First-principles data

F elimination from adsorbed SiF₄ to adsorbed SiF₃ on Si-terminated ZrSi₂(021) (lattice axes c < a < b) by rev-vdW-DF2 (remark: DFT didn't follow the whole path) -> F–Si distance in the transition state, breaking bond 1.73 Å, transition-state imaginary-mode wavenumber with immobile slab atoms, sign dropped 54 cm⁻¹, net Bader charge of the adsorbate at the transition state -0.45 e, E_ZPE(TS) − E_ZPE(IS) -0.04 eV